Computed values

Within HSE06 on r²SCAN geometries, an In atom (neighbours O at 2.08, 2.09, 2.17, 2.22, 2.25 and 2.29 Å; nearest metal Zn at 3.13 Å; 5.13 Å from the defect) at interstitial H (charge 0; as H on metal; nearest metals Zn at 1.7 Å, Zn at 1.7 Å, Ga at 3.1 Å, Ga at 3.2 Å and Zn at 3.4 Å) in amorphous InGaZnO4 (remark: a learned potential made the glass; the structure isn't a minimum in HSE06; this method's Ga and In couplings were 30 to 70% too small in two measured radicals; the isotropic part lacks core polarization; this form is never the stable one in HSE06) is found to have a Fermi contact term for ¹¹⁵In of -20.0 MHz, a principal ¹¹⁵In hyperfine coupling constant of least magnitude of -19.4 MHz, a ¹¹⁵In hyperfine coupling tensor principal component (intermediate in magnitude) of -20.1 MHz and a largest-magnitude principal value of the ¹¹⁵In hyperfine tensor of -20.4 MHz.